Relaxed structures from a DFT study of interstitial H at the perfect screw dislocation in ZnTe (F-43m)

They can include metastable forms and reference structures, such as a clean host or a free molecule. Learned potentials proposed many of the starting structures, and made any amorphous part.

The defect in the dipole's cell (HTe288Zn288, charge +3), relaxed in r2SCAN:
577
Lattice="22.9788 -21.1906 2.1604 22.2197 21.1906 -2.162 0 0 17.2967" pbc="T T T"
Zn 32.448 11.052 -1.016
Te 14.889 10.074 -0.88
Zn 14.901 7.423 -0.756
Te 29.927 10.229 -0.796
Zn 17.391 10.947 -0.703
Te 17.389 13.595 -0.704
Zn 27.393 14.603 -0.669
Te 19.929 6.572 -0.568
Te 27.431 6.684 -0.588
Te 22.41 10.138 -0.61
Zn 24.901 11.052 -0.634
Te 24.897 13.7 -0.587
Zn 19.879 14.499 -0.586
Zn 22.415 7.491 -0.533
Zn 19.954 3.926 -0.374
Zn 27.427 4.049 -0.416
Te 19.862 17.151 -0.441
Zn 22.342 18.078 -0.394
Te 24.969 3.108 -0.315
Te 22.242 20.722 -0.101
Zn 25.069 0.475 0.033
Te 15.21 -0.556 0.145
Te 22.617 -0.466 0.052
Te 29.991 -0.419 0.123
Zn 17.652 0.373 0.055
Zn 22.712 -3.11 0.343
Te 6.102 3.157 0.346
Te 27.749 -3.939 0.451
Zn 38.771 3.867 0.486
Zn 15.228 -3.174 0.565
Zn 30.258 -3.085 0.56
Zn 8.55 4.101 0.65
Te 36.278 2.935 0.765
Te 8.591 6.722 0.771
Te 32.816 -7.506 0.862
Zn 12.746 -6.675 0.97
Te 12.743 -4.042 0.97
Zn 33.724 7.497 1.006
Te 11.113 10.137 1.025
Zn 35.333 -6.703 1.147
Te 35.328 -4.063 1.137
Zn 11.122 7.487 1.131
Te 33.716 10.144 1.103
Te 10.224 -7.489 1.254
Te 31.188 6.737 1.348
Zn 13.629 10.963 1.252
Te 13.684 2.943 1.411
Zn 31.126 4.125 1.441
Te 16.16 6.526 1.444
Zn 28.663 11.1 1.391
Zn 37.862 -3.407 1.48
Zn 7.661 -3.08 1.547
Te 18.653 10.081 1.475
Te 26.169 10.194 1.52
Zn 21.144 10.993 1.549
Te 28.667 13.745 1.464
Zn 16.126 14.459 1.45
Te 37.99 -0.732 1.63
Zn 16.168 3.864 1.638
Te 23.684 6.63 1.641
Zn 18.653 7.43 1.571
Zn 26.167 7.551 1.577
Te 21.14 13.644 1.576
Zn 23.63 14.557 1.59
Te 5.149 -3.936 1.66
Te 23.603 17.207 1.746
Te 21.237 3.056 1.823
Te 28.691 3.159 1.759
Zn 23.707 3.988 1.826
Te 7.416 -0.412 1.974
Zn 40.391 0.41 2.057
Zn 2.479 0.475 2.072
Te 18.912 -0.511 2.241
Te 26.317 -0.428 2.235
Zn 13.814 0.317 2.203
Zn 21.366 0.422 2.187
Zn 28.742 0.547 2.227
Te 21.609 -18.131 2.464
Zn 24.085 -17.199 2.452
Te 23.982 -3.981 2.529
Zn 18.969 -3.155 2.543
Zn 9.673 0.698 2.455
Zn 4.837 4.045 2.521
Te 24.059 -14.556 2.639
Zn 26.465 -3.073 2.572
Te 40.047 2.989 2.606
Zn 19.031 -13.753 2.712
Zn 26.546 -13.639 2.702
Zn 21.521 -10.191 2.731
Te 21.519 -7.54 2.702
Zn 24.008 -6.632 2.688
Te 16.495 -4.064 2.717
Te 16.537 -14.667 2.847
Te 19.03 -11.102 2.808
Te 26.549 -10.993 2.759
Te 29.053 -7.444 2.813
Zn 16.504 -6.707 2.834
Te 31.588 -3.913 2.791
Te 9.862 3.255 2.843
Zn 29.044 -10.094 2.89
Zn 14.011 -10.214 3.034
Zn 31.567 -6.579 2.978
Zn 34.979 3.919 3.045
Te 14.007 -7.571 3.097
Te 34.38 -0.46 3.064
Te 34.986 6.57 3.117
Zn 11.496 -3.101 3.163
H 37.347 -0.51 3.154
Te 36.603 -7.581 3.343
Zn 34.104 -3.066 3.266
Te 12.39 6.575 3.347
Zn 32.447 11.057 3.304
Te 11.643 -0.507 3.416
Te 14.89 10.077 3.446
Zn 8.961 -6.577 3.46
Zn 12.431 3.922 3.463
Zn 29.915 7.595 3.537
Te 29.928 10.228 3.528
Te 8.969 -3.919 3.635
Te 32.421 3.243 3.569
Zn 14.902 7.426 3.568
Zn 17.39 10.952 3.62
Te 17.39 13.601 3.621
Te 39.091 -4.08 3.724
Te 27.434 6.684 3.737
Te 22.411 10.139 3.715
Zn 24.903 11.052 3.691
Te 24.898 13.7 3.737
Zn 19.879 14.506 3.74
Zn 27.394 14.601 3.654
Zn 32.254 0.673 3.808
Te 19.93 6.574 3.756
Zn 22.416 7.491 3.792
Zn 41.578 -3.178 3.888
Zn 3.87 -3.071 3.862
Te 17.48 3 3.862
Zn 27.433 4.049 3.912
Te 19.855 17.156 3.885
Zn 22.336 18.078 3.93
Te 24.974 3.108 4.012
Zn 19.955 3.927 3.95
Te 41.514 -0.53 4.216
Te 3.727 -0.425 4.196
Zn 6.163 0.544 4.191
Te 22.24 20.722 4.224
Zn 43.974 0.422 4.253
Te 22.622 -0.465 4.379
Te 30.027 -0.421 4.429
Zn 17.652 0.374 4.38
Zn 25.075 0.475 4.364
Te 15.21 -0.555 4.469
Te 25.35 -18.082 4.588
Zn 20.321 -17.263 4.666
Te 20.236 -4.026 4.715
Zn 22.714 -3.109 4.669
Te 6.102 3.158 4.669
Zn 22.79 -13.698 4.813
Te 27.754 -3.939 4.773
Te 20.298 -14.618 4.853
Te 27.81 -14.507 4.864
Te 22.787 -11.049 4.888
Zn 25.279 -10.139 4.913
Te 25.279 -7.488 4.863
Zn 20.255 -6.676 4.863
Zn 27.774 -6.594 4.947
Zn 15.228 -3.173 4.888
Zn 30.261 -3.088 4.874
Zn 38.737 3.843 4.862
Zn 15.278 -13.761 5.046
Zn 17.768 -10.228 4.986
Te 17.768 -7.58 4.984
Zn 8.55 4.103 4.974
Zn 30.296 -13.606 5.068
Te 30.308 -10.967 5.076
Te 8.591 6.724 5.094
Te 15.27 -11.113 5.164
Te 32.825 -7.491 5.187
Zn 35.576 0.415 5.222
Te 36.172 3.031 5.189
Zn 32.826 -10.146 5.305
Zn 12.746 -6.673 5.292
Te 12.743 -4.041 5.293
Zn 33.724 7.509 5.33
Te 11.114 10.142 5.348
Te 35.358 -4.042 5.439
Te 33.714 10.155 5.424
Zn 35.346 -6.689 5.472
Zn 11.122 7.49 5.454
Te 10.224 -7.487 5.575
Zn 13.628 10.972 5.576
Te 13.684 2.944 5.735
Te 31.194 6.73 5.67
Zn 28.665 11.099 5.715
Zn 31.14 4.115 5.775
Te 16.161 6.527 5.768
Te 18.653 10.084 5.797
Te 26.171 10.194 5.844
Te 28.669 13.744 5.787
Zn 16.127 14.479 5.768
Zn 37.83 -3.156 5.884
Zn 7.661 -3.081 5.87
Zn 18.653 7.432 5.894
Zn 26.169 7.551 5.902
Zn 21.144 10.995 5.872
Te 21.141 13.645 5.9
Zn 23.631 14.558 5.914
Te 5.149 -3.937 5.984
Zn 16.168 3.865 5.962
Te 23.686 6.63 5.965
Te 21.239 3.057 6.146
Te 28.704 3.157 6.087
Te 23.601 17.208 6.069
Zn 23.709 3.988 6.151
Te 37.824 -0.534 6.301
Te 7.414 -0.413 6.297
Zn 40.269 0.415 6.395
Zn 2.477 0.475 6.395
Zn 13.813 0.318 6.527
Zn 21.368 0.422 6.511
Zn 28.781 0.547 6.548
Te 18.913 -0.509 6.565
Te 26.345 -0.424 6.556
Te 21.609 -18.136 6.784
Zn 24.086 -17.201 6.772
Zn 9.672 0.698 6.778
Zn 4.836 4.045 6.844
Te 23.988 -3.978 6.852
Zn 18.97 -3.153 6.866
Zn 26.473 -3.069 6.896
Te 40.079 3.016 6.939
Te 24.06 -14.557 6.961
Zn 19.02 -13.761 7.039
Zn 26.546 -13.64 7.025
Te 21.521 -7.54 7.026
Zn 24.01 -6.63 7.011
Te 16.495 -4.062 7.04
Te 19.027 -11.106 7.131
Te 26.549 -10.993 7.082
Zn 21.519 -10.193 7.054
Te 29.054 -7.443 7.137
Te 31.581 -3.913 7.119
Te 16.52 -14.679 7.174
Zn 29.045 -10.094 7.215
Zn 16.505 -6.704 7.157
Te 9.861 3.255 7.166
Zn 31.567 -6.581 7.306
Zn 14.011 -10.208 7.356
Te 14.008 -7.566 7.419
Zn 35.017 4.043 7.405
Zn 11.497 -3.1 7.486
Te 34.32 -0.488 7.478
Te 34.981 6.662 7.475
Zn 34.117 -3.152 7.562
Zn 32.447 11.058 7.631
Te 36.605 -7.571 7.668
Te 11.642 -0.506 7.739
Te 12.39 6.576 7.67
Zn 8.962 -6.576 7.783
Zn 12.43 3.923 7.786
Te 14.89 10.079 7.768
Te 32.454 3.315 7.927
Zn 14.901 7.427 7.891
Zn 29.921 7.589 7.862
Te 29.93 10.224 7.852
Zn 17.39 10.956 7.941
Te 17.388 13.605 7.938
Te 39.098 -4.066 8.037
Te 8.97 -3.919 7.958
Te 22.413 10.138 8.037
Zn 24.904 11.051 8.014
Zn 27.395 14.602 7.977
Te 19.931 6.571 8.077
Te 27.437 6.682 8.061
Zn 22.416 7.491 8.115
Te 24.9 13.7 8.06
Zn 19.877 14.511 8.062
Zn 41.575 -3.155 8.219
Zn 3.868 -3.071 8.185
Zn 32.256 0.778 8.241
Te 17.48 3 8.185
Zn 27.439 4.047 8.239
Te 19.856 17.16 8.207
Te 24.978 3.108 8.335
Zn 19.955 3.925 8.273
Zn 22.336 18.082 8.254
Te 41.508 -0.511 8.524
Te 3.726 -0.425 8.519
Zn 6.162 0.543 8.515
Te 22.238 20.726 8.545
Zn 36.572 0.346 8.636
Zn 43.965 0.426 8.575
Te 22.63 -0.463 8.699
Zn 17.652 0.374 8.703
Zn 25.086 0.475 8.681
Te 15.209 -0.554 8.793
Te 30.049 -0.408 8.764
Te 25.349 -18.082 8.911
Zn 20.342 -17.247 8.983
Te 20.239 -4.022 9.038
Zn 22.718 -3.106 8.99
Te 6.101 3.157 8.993
Zn 22.797 -13.69 9.135
Te 27.762 -3.929 9.098
Te 20.307 -14.604 9.175
Te 27.81 -14.508 9.188
Te 22.792 -11.042 9.212
Zn 25.283 -10.133 9.236
Te 25.283 -7.482 9.187
Zn 20.26 -6.671 9.186
Zn 15.229 -3.172 9.212
Zn 30.275 -3.086 9.217
Zn 38.766 3.895 9.17
Zn 17.776 -10.217 9.31
Te 17.772 -7.571 9.307
Zn 27.778 -6.586 9.272
Zn 8.549 4.101 9.297
Zn 15.289 -13.735 9.379
Zn 30.296 -13.607 9.392
Te 30.307 -10.968 9.4
Te 36.287 2.964 9.4
Te 8.59 6.723 9.418
Te 15.277 -11.091 9.488
Te 32.825 -7.492 9.513
Zn 32.825 -10.146 9.629
Zn 12.746 -6.672 9.616
Te 12.743 -4.039 9.617
Zn 33.712 7.541 9.687
Te 11.113 10.139 9.671
Zn 35.343 -6.674 9.795
Te 35.344 -4.034 9.783
Zn 11.121 7.488 9.778
Te 33.711 10.177 9.763
Te 10.224 -7.485 9.9
Zn 13.628 10.97 9.899
Te 31.189 6.74 10.009
Zn 28.666 11.099 10.039
Te 13.684 2.944 10.058
Zn 31.138 4.123 10.136
Te 16.16 6.526 10.09
Te 18.656 10.076 10.113
Te 28.669 13.744 10.111
Zn 16.127 14.469 10.092
Zn 37.841 -3.183 10.195
Zn 7.663 -3.081 10.193
Zn 18.654 7.426 10.214
Zn 26.169 7.55 10.225
Te 26.171 10.194 10.167
Zn 21.145 10.994 10.194
Te 21.143 13.645 10.219
Zn 23.633 14.557 10.235
Te 5.151 -3.937 10.305
Zn 16.167 3.864 10.285
Te 23.686 6.63 10.288
Te 28.702 3.159 10.417
Te 23.607 17.208 10.388
Te 21.239 3.058 10.47
Zn 23.71 3.988 10.473
Te 7.417 -0.413 10.618
Te 37.851 -0.573 10.699
Zn 40.283 0.382 10.727
Zn 2.475 0.476 10.718
Zn 21.37 0.423 10.831
Te 18.915 -0.508 10.887
Te 26.343 -0.422 10.879
Zn 13.813 0.318 10.851
Zn 28.779 0.546 10.877
Te 21.614 -18.13 11.108
Zn 24.088 -17.199 11.097
Zn 9.674 0.698 11.1
Te 23.988 -3.976 11.176
Zn 18.972 -3.152 11.189
Zn 26.473 -3.068 11.22
Te 40.085 3.004 11.248
Zn 4.837 4.044 11.169
Te 24.061 -14.555 11.285
Zn 26.547 -13.64 11.349
Te 21.524 -7.533 11.35
Zn 24.012 -6.626 11.335
Zn 19.041 -13.74 11.364
Te 26.548 -10.993 11.406
Zn 21.527 -10.184 11.379
Te 16.497 -4.059 11.364
Te 31.575 -3.923 11.45
Te 16.546 -14.642 11.499
Te 19.036 -11.09 11.456
Zn 29.043 -10.097 11.538
Te 29.049 -7.448 11.462
Zn 16.508 -6.702 11.482
Te 9.861 3.255 11.49
Zn 31.561 -6.585 11.63
Zn 14.014 -10.202 11.685
Te 14.009 -7.561 11.745
Te 34.25 -0.497 11.658
Zn 35.034 3.94 11.674
Zn 11.497 -3.1 11.811
Te 34.993 6.588 11.769
Zn 34.095 -3.089 11.918
Te 36.604 -7.574 11.989
Te 12.389 6.573 11.994
Zn 32.443 11.067 11.967
Zn 8.962 -6.576 12.109
Te 11.643 -0.506 12.065
Zn 12.429 3.92 12.111
Te 14.888 10.074 12.091
Zn 14.9 7.423 12.215
Zn 29.913 7.599 12.192
Te 29.926 10.232 12.181
Te 17.402 13.576 12.247
Te 8.97 -3.918 12.283
Te 32.463 3.258 12.251
Zn 17.394 10.933 12.26
Zn 24.902 11.052 12.337
Zn 27.394 14.602 12.302
Te 39.099 -4.079 12.364
Te 19.929 6.573 12.402
Te 27.432 6.684 12.387
Zn 22.415 7.491 12.438
Te 22.411 10.139 12.361
Te 24.898 13.701 12.384
Zn 19.884 14.502 12.384
Zn 41.574 -3.161 12.541
Zn 3.873 -3.07 12.507
Te 17.479 3 12.509
Te 19.869 17.153 12.524
Zn 32.276 0.699 12.625
Zn 19.954 3.926 12.596
Zn 27.434 4.048 12.566
Zn 22.346 18.077 12.575
Te 24.974 3.108 12.659
Te 3.731 -0.424 12.839
Zn 6.167 0.543 12.837
Te 41.524 -0.517 12.861
Zn 36.403 0.326 12.913
Zn 43.976 0.427 12.903
Te 22.259 20.723 12.863
Te 22.624 -0.464 13.022
Zn 17.653 0.374 13.026
Zn 25.078 0.475 13.002
Te 15.21 -0.554 13.117
Te 30.02 -0.415 13.101
Te 25.35 -18.081 13.235
Zn 20.339 -17.251 13.308
Zn 22.716 -3.107 13.314
Te 6.101 3.157 13.318
Te 20.238 -4.023 13.362
Te 27.751 -3.937 13.424
Te 20.312 -14.606 13.501
Te 27.809 -14.508 13.512
Zn 22.799 -13.691 13.46
Te 22.792 -11.043 13.537
Te 25.279 -7.486 13.511
Zn 20.258 -6.672 13.511
Zn 15.229 -3.172 13.537
Zn 30.258 -3.084 13.534
Zn 38.771 3.876 13.469
Zn 17.773 -10.221 13.635
Zn 25.282 -10.136 13.561
Te 17.771 -7.573 13.632
Zn 27.772 -6.591 13.596
Zn 8.549 4.1 13.622
Zn 15.285 -13.745 13.7
Zn 30.295 -13.609 13.716
Te 30.306 -10.97 13.724
Te 36.286 2.945 13.718
Te 8.589 6.721 13.743
Te 15.274 -11.099 13.814
Te 32.823 -7.498 13.836
Zn 12.747 -6.671 13.943
Te 12.743 -4.038 13.943
Zn 32.824 -10.151 13.953
Zn 33.726 7.5 13.984
Te 11.112 10.134 13.996
Zn 35.343 -6.686 14.118
Te 35.341 -4.048 14.104
Zn 11.121 7.484 14.103
Te 33.716 10.147 14.078
Te 10.223 -7.479 14.23
Zn 13.626 10.962 14.223
Te 31.192 6.733 14.325
Te 13.684 2.943 14.383
Zn 31.147 4.117 14.432
Te 16.16 6.525 14.415
Te 18.652 10.079 14.446
Zn 28.661 11.103 14.365
Te 28.667 13.747 14.437
Zn 16.14 14.413 14.396
Zn 37.825 -3.184 14.508
Zn 7.662 -3.081 14.519
Zn 18.653 7.428 14.542
Zn 26.165 7.552 14.549
Te 26.167 10.196 14.492
Zn 21.144 10.991 14.52
Te 21.142 13.642 14.547
Te 5.15 -3.936 14.631
Zn 16.168 3.863 14.61
Te 23.682 6.631 14.612
Zn 23.631 14.556 14.562
Te 28.704 3.16 14.738
Te 23.605 17.207 14.717
Te 21.235 3.057 14.794
Zn 23.704 3.988 14.796
Te 7.415 -0.413 14.945
Te 37.799 -0.565 14.968
Zn 40.247 0.377 15.028
Zn 2.491 0.478 15.04
Te 18.912 -0.51 15.212
Te 26.321 -0.426 15.204
Zn 13.813 0.317 15.175
Zn 21.367 0.422 15.155
Zn 28.749 0.548 15.196
Te 21.616 -18.131 15.433
Zn 24.089 -17.199 15.422
Zn 9.672 0.697 15.427
Te 23.983 -3.979 15.501
Zn 18.97 -3.154 15.514
Zn 26.466 -3.071 15.545
Zn 4.836 4.044 15.494
Te 24.062 -14.556 15.61
Te 40.078 2.998 15.567
Zn 19.036 -13.747 15.685
Zn 26.547 -13.641 15.673
Te 26.547 -10.996 15.731
Zn 21.524 -10.187 15.703
Te 21.521 -7.536 15.675
Zn 24.009 -6.629 15.66
Te 16.495 -4.063 15.689
Te 16.543 -14.657 15.819
Te 19.033 -11.096 15.78
Te 29.044 -7.453 15.786
Zn 16.505 -6.705 15.807
Te 31.563 -3.933 15.77
Te 9.861 3.254 15.815
Zn 29.041 -10.101 15.862
Zn 14.011 -10.209 16.008
Zn 31.555 -6.593 15.95
Te 34.183 -0.522 15.986
Zn 35.038 3.928 15.991
Te 14.008 -7.567 16.07
Zn 11.497 -3.1 16.137
Te 34.994 6.576 16.091
Zn 34.088 -3.126 16.231
Te 36.603 -7.584 16.314
Te 12.389 6.573 16.319
Zn 8.96 -6.573 16.437
Te 11.643 -0.506 16.389
Zn 12.43 3.92 16.436
Zn 29.914 7.596 16.507
Te 39.138 -4.139 16.626
Te 8.969 -3.916 16.609
Te 32.457 3.268 16.565
Zn 3.871 -3.071 16.834
Te 17.479 2.999 16.834
Zn 41.597 -3.172 16.861
Zn 32.219 0.722 16.912
Te 41.549 -0.518 17.145
Te 3.73 -0.425 17.169
Zn 36.303 0.395 17.161
Zn 44.004 0.432 17.211
Zn 6.165 0.543 17.164
Te 25.35 -18.081 17.562
Zn 20.337 -17.257 17.63
Te 20.235 -4.026 17.687
Te 20.307 -14.611 17.824
Te 27.808 -14.509 17.838
Zn 22.795 -13.694 17.784
Te 25.278 -7.488 17.836
Zn 20.256 -6.675 17.835
Te 22.789 -11.046 17.861
Zn 25.281 -10.138 17.885
Zn 27.772 -6.593 17.921
Zn 15.286 -13.755 18.018
Zn 30.294 -13.611 18.041
Te 30.304 -10.973 18.049
Zn 17.771 -10.225 17.959
Te 17.768 -7.578 17.957
Te 15.272 -11.108 18.137
Zn 32.822 -10.158 18.278
